Computed values

compound  case  theory  alloy formation energy referenced to the corresponding In3Se2S and In3Te2S sheets [meV/atom]
In6Te3SeS2  2D sheet  PET-OMAD-S (machine-learned potential)  -2.056
In3TeSeS  sheet  DFT-PBE  -2.035